DFT results

Task: estimate the PET-MAD-S 1.6 (machine-learned potential) result for Ga3Al4PAs6 (Cm) (-2% (100) biaxial strain).
Answer: strain energy per atom 8.802 meV per atom and average in-plane normal stress (+ tensile, − compressive) -3.212 GPa